First-principles data

V_Ni (q = 0) (next to 4 Ni and 8 Pt) in Fe2Pt5Ni5 in C2/m, No. 12 (36-atom cell, from the pure elements) was studied in MACE-MPA-0 (machine-learned potential), where its E_form equals 1.1 eV.